Computed values

O-covered Mo(110) (0.50 ML, threefold sites, 2×1), surface Mo atom (bonded to 2 O and 10 Mo, and to N of the adsorbate; 1.0 Å below the adsorbate-free surface's top heavy atom) beside intact adsorbed pyridine, surface coverage 0.89 nm⁻² | r2SCAN+rVV10 | shortest Mo–O bond length: 2.05 Å | maximum bond distance r_max(Mo–O): 2.08 Å | shortest Mo–Mo bond: 2.58 Å | longest Mo–Mo bond length: 3.25 Å | r(Mo_surf–N_ads): 2.34 Å